When an O vacancy with added S (charge +6; 2.3 Å into the amorphous InGaZnO4 from the interface; nearest its centre are S at 0.0 Å, O at 1.5 Å and O at 1.5 Å) in a stack of amorphous Al2O3 on amorphous InGaZnO4 is calculated with PBEsol on HSE06 geometries (remark: atoms' shifts narrowly missed their lab check; one small model of the interface; includes a wider rearrangement of the stack; an unsure alignment; atoms move off their sites; the passivant doesn't stay bonded at the defect), the change in initial-state Ga 2p binding energy caused by the defect at one atom 2.7 Å from its centre is 1.16 eV, the defect-induced Ga 2p XPS binding energy shift in the initial-state approximation for the one atom of the lower-valued of 2 types located 3.0 Å from the center of the defect is 1.28 eV, the defect-induced chemical shift of the gallium 2p binding energy (initial state, one atom, higher-valued of 2 environments at 3.0 Å from the defect centre) is 1.53 eV, the change in initial-state Ga 2p binding energy caused by the defect at one atom 3.2 Å from its centre is 1.45 eV, the change in initial-state O 1s binding energy caused by the defect at one atom 3.2 Å from its centre is 0.70 eV and the change in initial-state O 1s binding energy caused by the defect at one atom 3.5 Å from its centre is 0.91 eV.